clean tungsten (110) surface, reaction Mo(cht)(CO)3 → Mo(cht)(CO)2* + CO* (Mo(cht)(CO)3 = tricarbonyl(cycloheptatriene)molybdenum) at a full inhibitor layer of butylphosphonic acid (bound by BuPO3H2 → PC4H10O3* + ½ H2; 5.4 per nm²), surface cell area 1.48 nm², p = 10 Pa by transition-state theory on r²SCAN+rVV10 (remark: not checked against measurements; a structure isn't fully relaxed; from a constrained structure, not a true saddle; the final products' energy is unknown; with estimated vibrations) -> log10 of the site-normalized net reaction rate in s⁻¹ at 150 °C, with competing channels neglected -98.1, log10 of the site-normalized net reaction rate in s⁻¹ at 250 °C, with competing channels neglected -80.2, log10 of the site-normalized net reaction rate in s⁻¹ at 350 °C, with competing channels neglected -68.0
α-cristobalite SiO₂(101) slab terminated by single silanols at a coverage of 4.9 nm⁻², reaction O-[C3H9Si]* + MoCl5 → O-MoCl4* + [C3H9Si]Cl at a full inhibitor layer of (dimethylamino)trimethylsilane (bound by SiMe3(NMe2) + H* → SiC3H9* + C2H7N; 2.5 per nm²), less one molecule per cell,, surface cell area 1.63 nm², p = 10 Pa by transition-state theory on HSE06-D3(BJ)//r²SCAN+rVV10 (remark: not checked against measurements; an unconfirmed saddle; with estimated vibrations) -> log10 of the site-normalized net reaction rate in s⁻¹ at 250 °C, with competing channels neglected -20.8, log10 of the site-normalized net reaction rate in s⁻¹ at 400 °C, with competing channels neglected -16.6, log10 of the site-normalized net reaction rate in s⁻¹ at 550 °C, with competing channels neglected -13.9
H-terminated Si(110) (one H per top-layer Si atom) vs. amorphous SiO₂ with 4.1 OH/nm², initial uptake of methoxo(methyl)bis(methylcyclopentadienyl)hafnium with no inhibitor, under 10 Pa of precursor by transition-state theory on rev-vdW-DF2//r²SCAN+rVV10 (no better than guessing on published processes) (remark: this method missed its lab check on sticking probabilities; first steps on ideal surfaces, not a film's selectivity; one patch of a glass that a learned potential made; the reference surface relaxed to a lower form; the slab has a lower form; this approach missed its lab check on selectivity) -> log10 of the uptake rate on H-terminated Si(110) over that on SiO₂ at 150 °C -17.4, log10 of the uptake rate on H-terminated Si(110) over that on SiO₂ at 250 °C -14.5, log10 of the uptake rate on H-terminated Si(110) over that on SiO₂ at 350 °C -12.0
amorphous HfO₂ with 6.7 OH/nm², diethylzinc adsorbed on a full inhibitor layer of butanethiol (bound by BuSH + OH* → C4H9S* + H2O; 3.3 per nm²), less one molecule per cell,, surface cell area 1.19 nm², p = 10 Pa by transition-state theory on optB88-vdW//r²SCAN+rVV10 (remark: not checked against measurements; one patch of a glass that a learned potential made; with estimated vibrations) -> log₁₀ of the equilibrium fractional surface coverage of the undissociated molecule at 250 °C, reactions excluded -6.2
hydroxylated wurtzite ZnO(0001), with 5.6 bridging OH per nm², reaction MoO2Cl2 → MoO2Cl* + Cl* at a full inhibitor layer of aniline (bound by aniline + OH* → C6H6N* + H2O; 4.9 per nm²), less one molecule per cell,, 1.44 nm² cell by optB88-vdW//r²SCAN+rVV10 (remark: not checked against measurements; the polar slab has an unscreened field; the top may be a constrained point on the way into the layer; the top of the way in, as none of the reaction's own was located) -> E_TS relative to the separated reactants 0.01 eV, change in transition-state energy on inhibition, inhibited minus uninhibited, most favourable site on each surface 3.15 eV
hydroxylated rutile-type SnO₂(110) with 4.7 μ1-OH and 4.7 μ2-OH per nm², reaction O-H* + Ru(EtCp)2 → O-Ru(EtCp)* + EtCpH (Ru(EtCp)2 = bis(ethylcyclopentadienyl)ruthenium), lateral cell area: 1.29 nm² by r²SCAN+rVV10 (remark: not checked against measurements; sensitive to the slab's thickness) -> ΔE_r for non-interacting reactants going to non-interacting products 1.44 eV
clean copper (111) surface, reaction [C4H9S]* + HfCp(OMe)3 → OMe* + [C4H9S]Hf(C5H5)(OMe)2 (HfCp(OMe)3 = (cyclopentadienyl)trimethoxohafnium) at a full inhibitor layer of butanethiol (bound by BuSH → C4H9S* + ½ H2; 6.1 per nm²), surface cell area 1.48 nm², p = 10 Pa by transition-state theory on optB88-vdW//r²SCAN+rVV10 (remark: not checked against measurements; a surface atom is drawn up, over an unknown barrier; an inhibitor lifts off the surface, over an unknown barrier; from a constrained structure, not a true saddle; the final products' energy is unknown; with estimated vibrations) -> log10 of the site-normalized net reaction rate in s⁻¹ at 150 °C, with competing channels neglected -37.3, log10 of the site-normalized net reaction rate in s⁻¹ at 250 °C, with competing channels neglected -31.0, log10 of the site-normalized net reaction rate in s⁻¹ at 350 °C, with competing channels neglected -26.6
m-ZrO₂(1̄11) hydroxylated with 4.5 bridging OH nm⁻², reaction Si(nPr)(OMe)3 → Si(nPr)(OMe)2* + OMe* (with one of the surface's OH pulled off it and onto the Si; Si(nPr)(OMe)3 = trimethoxy(propyl)silane), lateral cell area: 1.33 nm² by optB88-vdW//r²SCAN+rVV10 (remark: not checked against measurements) -> reaction energy to the adsorbed products, relative to the separated reactants -1.73 eV
amorphous MoO₃ with an OH density of 4.1 nm⁻², as a model of native Mo oxide, reaction Ru(tmm)(CO)3 → Ru(tmm)(CO)2* + CO (Ru(tmm)(CO)3 = tricarbonyl(trimethylenemethane)ruthenium) at a full inhibitor layer of pyridine (bound by pyridine → C5H4N* + H*; 2.0 per nm²), less one molecule per cell,, lateral cell area: 1.46 nm² by optB88-vdW//r²SCAN+rVV10 (remark: not checked against measurements; one patch of a glass that a learned potential made) -> reaction energy to the adsorbed products, relative to the separated reactants 0.25 eV, ΔE_r for non-interacting reactants going to non-interacting products 0.58 eV
Si(100)-(2×1), with one NH2 and one H on each dimer, and every NH2 on the same side of the row, reaction [C4H9S]* + Ru(tmm)(CO)3 → [C4H9S]Ru(tmm)(CO)2* + CO (Ru(tmm)(CO)3 = tricarbonyl(trimethylenemethane)ruthenium) at a full inhibitor layer of butanethiol (bound by BuSH + NH2* → C4H9S* + NH3; 3.4 per nm²), 1.18 nm² cell by rev-vdW-DF2//r²SCAN+rVV10 (remark: not checked against measurements; a spectator ligand has slipped on or left its metal; an unconfirmed saddle) -> E_TS relative to the separated reactants 1.73 eV, reaction barrier from the adsorbed state 2.14 eV
clean (100) surface of TiN, reaction RuO4 → RuO3* + O* at a full inhibitor layer of 1-octanethiol (bound by OctSH → C8H17S* + ½ H2; 5.6 per nm²), less one molecule per cell,, lateral cell area: 1.78 nm² by r²SCAN+rVV10 (remark: not checked against measurements; the reference layer relaxed to a lower form) -> reaction energy to the adsorbed products, relative to the separated reactants -5.28 eV
clean ruthenium (0001) surface, reaction RuO4 → RuO3* + O* at a full inhibitor layer of diethyl sulfide (bound by Et2S → C2H5S* + C2H5*; 2.5 per nm²), less one molecule per cell,, lateral cell area: 1.57 nm² by optB88-vdW//r²SCAN+rVV10 (remark: not checked against measurements; from a constrained structure, not a true saddle; the inhibitors move aside, over an unknown barrier) -> E_TS relative to the separated reactants -4.42 eV, change in transition-state energy on inhibition, inhibited minus uninhibited, most favourable site on each surface 0.14 eV
clean molybdenum (110) surface, reaction C2H5O* → C2H4 + OH* at a full inhibitor layer of ethanol (bound by EtOH → C2H5O* + ½ H2; 5.9 per nm²), lateral cell area: 1.54 nm² by transition-state theory on rev-vdW-DF2//r²SCAN+rVV10 (remark: r2SCAN+rVV10 missed its lab check on layers' densities and losses; the reference surface relaxed to a lower form; with estimated vibrations) -> log10 of the first-order rate constant of the forward reaction in s⁻¹ at 250 °C 5.1
bare cubic TaN(100), distorted, HfCl4 adsorbed, lateral cell area: 1.54 nm² by r²SCAN+rVV10 (remark: the ideal slab's distortion is peculiar to this cell) -> Δμ per cell on adsorption (positive for positive end outward) -0.29 e Å, ΔΦ 0.26 eV, adsorption-energy ZPE correction 0.05 eV
amorphous Al₂O₃ with 7.2 OH/nm², WF6 adsorbed on a full inhibitor layer of (dimethylamino)trimethylsilane (bound by SiMe3(NMe2) + H* → SiC3H9* + C2H7N; 2.7 per nm²), lateral cell area: 1.11 nm² by r²SCAN+rVV10 (remark: not checked against measurements; one patch of a glass that a learned potential made; the slab has a lower form) -> adsorption energy for molecular (undissociated) adsorption, negative if favourable -0.46 eV
hydrogen-passivated Si₀.₅Ge₀.₅(100)-(2×1) surface with a single H on every dimer atom, reaction Ge-H* + SiH3Cl → Ge-SiH3* + HCl, surface cell area 1.22 nm², p = 10 Pa by transition-state theory on ωB97M-V//r²SCAN+rVV10 (remark: r2SCAN+rVV10 missed its lab check on sticking probabilities; one random arrangement of the alloy; with estimated vibrations) -> log10 of the rate constant from the adsorbed state in s⁻¹ at 250 °C -5.4
wurtzite CoO(0001) with 5.7 bridging OH per nm² (a model of native cobalt oxide), HfCl4 adsorbed on a full inhibitor layer of (dimethylamino)trimethylsilane (bound by SiMe3(NMe2) + H* → SiC3H9* + C2H7N; 2.8 per nm²), less one molecule per cell,, lateral cell area: 1.40 nm² by r²SCAN+rVV10 (remark: not checked against measurements) -> adsorption energy for molecular (undissociated) adsorption, negative if favourable -3.30 eV
Co(0001), with a full layer of H in fcc hollows, MoCl5 adsorbed, 0.84 nm² cell, gas at 10 Pa by transition-state theory on optB88-vdW//r²SCAN+rVV10 (remark: not checked against measurements; a structure isn't fully relaxed; another reaction may be faster; the adsorbed molecule has a nearly broken bond) -> log₁₀ of the equilibrium fractional surface coverage of the undissociated molecule at 250 °C, reactions excluded -9.4
amorphous Si₂N₂O surface terminated with 1.7 NH₂, 3.4 OH and 3.4 NH groups per nm², reaction O-H* + Hf(NMe2)4 → O-Hf(NMe2)3* + HNMe2 (Hf(NMe2)4 = tetrakis(dimethylamido)hafnium) at a full inhibitor layer of (dimethylamino)trimethylsilane (bound by SiMe3(NMe2) + H* → SiC3H9* + C2H7N; 2.5 per nm²), lateral cell area: 1.18 nm² by HSE06-D3(BJ)//r²SCAN+rVV10 (remark: not checked against measurements; from a constrained structure, not a true saddle; its edge-sharing tetrahedra may be unusually reactive; one patch of a glass that a learned potential made; the slab has a lower form) -> E_TS relative to the separated reactants 3.42 eV, reaction barrier from the adsorbed state 4.13 eV, change in transition-state energy on inhibition, inhibited minus uninhibited, most favourable site on each surface 4.87 eV
amorphous Si₃N₄ with surface densities of 4.3 NH₂ and 4.3 NH per nm², reaction [C2H4S2]H* + Ru(EtCp)2 → [C2H4S2]Ru(EtCp)* + EtCpH (Ru(EtCp)2 = bis(ethylcyclopentadienyl)ruthenium) at a full inhibitor layer of 1,2-ethanedithiol (bound by ethanedithiol + NH2* → C2H5S2* + NH3; 3.4 per nm²), less one molecule per cell,, surface cell area 1.16 nm², p = 10 Pa by transition-state theory on optB88-vdW//r²SCAN+rVV10 (remark: not checked against measurements; a lower path may exist; its edge-sharing tetrahedra may be unusually reactive; one patch of a glass that a learned potential made; the reference layer relaxed to a lower form; the slab has a lower form; with estimated vibrations) -> activation energy of the reaction from the adsorbed state, from the local Arrhenius slope at 250 °C 1.53 eV, log10 of the rate constant from the adsorbed state in s⁻¹ at 250 °C -0.9, log10(k_−1/s⁻¹) for the reverse step at 250 °C 4.0, log10 of the gross forward rate per site in s⁻¹ at 250 °C, not corrected for the reverse reaction -5.5
a-TiO₂ (4.1 OH/nm²) after the reaction O-H* + Mo(NtBu)2(NMe2)2 → O-Mo(NtBu)2(NMe2)* + HNMe2, H2 adsorbed, lateral cell area: 1.46 nm² by r²SCAN+rVV10 (remark: not checked against measurements; one patch of a glass that a learned potential made; the precursor's own reaction is doubtful) -> adsorption energy for molecular (undissociated) adsorption, negative if favourable -0.19 eV
amorphous WO3 with 4.1 OH per nm² (a model of tungsten's native oxide), carrying the product of O-H* + Ru(EtCp)(NC4H4) → O-Ru(EtCp)* + pyrrole, reaction Ru(EtCp)* + H2 → RuH* + EtCpH, lateral cell area: 1.46 nm² by optB88-vdW//r²SCAN+rVV10 (remark: not checked against measurements; a lower path may exist; one patch of a glass that a learned potential made; the reference surface relaxed to a lower form) -> E_TS relative to the separated reactants 0.95 eV
Cu2O(100) with 5.6 bridging OH per nm² (a model of copper's native oxide), carrying the product of O-H* + CoCp2 → O-Co(C5H5)* + CpH, reaction Co(C5H5)* + H2 → CoH* + CpH, lateral cell area: 1.43 nm² by rev-vdW-DF2//r²SCAN+rVV10 (remark: not checked against measurements; its electronic state is in doubt; the precursor's own reaction is doubtful) -> ΔE_r for non-interacting reactants going to non-interacting products 1.59 eV, energy of desorption of the volatile product 1.89 eV